First-principles data

According to rev-vdW-DF2, solid Cr(C9H10S)(CO)3 (C9H10S has SMILES CC1SCc2ccccc21) (molecular crystal, space group P21, 2 formula units per primitive cell) has a density of 1.628 g/cm³, a lattice constant along the unique axis of 8.798 Å and a lowest optical phonon wavenumber at Γ of 34 cm-1.

According to rev-vdW-DF2, solid Hf(C9H20N3)2Cl2 (C9H20N3 has SMILES CCN=C([N-]C(C)(C)C)N(C)C) (molecular crystal, space group P21/c, 4 formula units per primitive cell, hypothetical packing copied from the Zr analogue, an ordered model of a disordered crystal) has a density of 1.628 g/cm³ and a lattice constant along the unique axis of 12.038 Å.

According to DFT (r2SCAN), amorphous quaternary In-Sn-Zn-O oxide, In:Sn:Zn = 1:1:1 by atom count (remark: a learned potential made the glass; this method missed its lab check) has a density of 6.49 g/cm³.

At the DFT (PBEsol) level, Mg randomly substituted for Cu in cubic Cu (Fm-3m) (25.0 per 100 lattice sites) (remark: the lattice partly rebuilt itself on relaxing; a cell changed shape, which a film might not allow) shows a density of 6.84 g/cm³ and a volume change from the perfect crystal with as many sites (uncertain by 0.5 points or more) of 15.8 %.

At the rev-vdW-DF2 level, solid C3H6NSb (SMILES [CH3][Sb]([CH3])[C]#N) (molecular crystal, space group C2/c, 4 formula units per primitive cell) shows a density of 2.245 g/cm³, a lattice constant along the unique axis of 6.087 Å and a lowest optical phonon wavenumber at Γ of 21 cm-1.

At the rev-vdW-DF2 level, solid C6H18AsCl2NSi2 (SMILES C[Si](C)(C)N([As](Cl)Cl)[Si](C)(C)C) (molecular crystal, space group P-1, 2 formula units per primitive cell) shows a density of 1.487 g/cm³ and a lowest optical phonon wavenumber at Γ of 29 cm-1.

According to DFT (PBEsol), Sn randomly substituted for Al in cubic AlRu (Pm-3m) (6.1 per 100 lattice sites, or 12% of the Al sites) has a density of 8.51 g/cm³ and a volume change from the perfect crystal with as many sites (uncertain by 0.5 points or more) of 3.0 %.

According to DFT (PBEsol), randomly placed Cl atoms on Al sites in Al3Sc (Pm-3m) (12.0 per 100 lattice sites, or 16% of the Al sites) (remark: many defects may have changed form on relaxing) has a density of 3.00 g/cm³ and a volume change from the perfect crystal with as many sites (uncertain by 0.5 points or more) of 6.3 %.